Simulation summary

compound & symmetry & method & volume [Å³ per atom] \\
\hline
TaZrCrMo$_{3}$ & R3m, rhombohedral & MS-PBEl & 17 \\